formula & symmetry & case & method & calculated width of the largest electronic gap close to EF [eV] & calculated E_gap (HOMO-LUMO) [eV] \\
\hline
SnSb2Te4 & R-3m & scandium replacing antimony, 1/8 substitution & rVV10 & 0.469 & 0.469 \\
Ga4BNP4 & R3m & Pb substituting for Ga (site 4 of 4), 1 in 12 & PBEsol & 0.895 & 0.000 \\